Calculated properties

According to M08-SO, monoclinic CoAgCs2I4Cl2 [C2/m] has a calculated band gap of 3.7 eV.